DFT-r2SCAN run on Sc2RuSn (P4/mmm) finished: mean Bader charge (Sc) = 1.45 e, mean Bader charge (Ru) = -1.88 e, mean Bader charge (Sn) = -1.02 e
r²SCAN+rVV10 run on C28H28P6 (P-1) finished: mean Bader charge (C) = -0.19 e, mean Bader charge (H) = 0.05 e, mean Bader charge (P) = 0.67 e
DFT-r2SCAN run on Ag1 Ga3 Ti2 (#44) finished: mean Bader charge (Ti) = 1.16 e, mean Bader charge (Ag) = -0.88 e, mean Bader charge (Ga) = -0.48 e
DFT-r2SCAN run on Cd2PaVO6 (R3) finished: mean Bader charge (Cd) = 1.29 e, mean Bader charge (Pa) = 2.91 e, mean Bader charge (V) = 1.99 e, mean Bader charge (O) = -1.25 e
DFT-r2SCAN run on O6 Se2 Th1 (#33) finished: mean Bader charge (Th) = 2.92 e, mean Bader charge (Se) = 2.13 e, mean Bader charge (O) = -1.20 e
DFT-r2SCAN run on Cu1 Hf1 S3 Tl1 (#63) finished: mean Bader charge (Tl) = 0.69 e, mean Bader charge (Cu) = 0.45 e, mean Bader charge (Hf) = 2.22 e, mean Bader charge (S) = -1.12 e
r²SCAN+U+rVV10 run on VBr2 (R-3m) finished: mean Bader charge (V) = 1.34 e, mean Bader charge (Br) = -0.67 e
r²SCAN+U run on As2 Ce1 Cr1 O8 (#147) finished: mean Bader charge (Ce) = 2.27 e, mean Bader charge (Cr) = 1.96 e, mean Bader charge (As) = 2.83 e, mean Bader charge (O) = -1.24 e
DFT-r2SCAN run on Cu2 Hf3 Ni1 Zn3 (#189) finished: mean Bader charge (Hf) = 1.59 e, mean Bader charge (Ni) = -0.91 e, mean Bader charge (Cu) = -1.38 e, mean Bader charge (Zn) = -0.37 e
DFT-r2SCAN run on Ge2 La2 N1 Nb2 (#139) finished: mean Bader charge (La) = 1.28 e, mean Bader charge (Nb) = 1.16 e, mean Bader charge (Ge) = -1.57 e, mean Bader charge (N) = -1.74 e
DFT-r2SCAN run on ScHf2Zn (I4/mmm) finished: mean Bader charge (Sc) = 1.37 e, mean Bader charge (Hf) = -0.06 e, mean Bader charge (Zn) = -1.24 e
r²SCAN+U run on La1 O3 V1 (#74) finished: mean Bader charge (La) = 2.13 e, mean Bader charge (V) = 1.93 e, mean Bader charge (O) = -1.35 e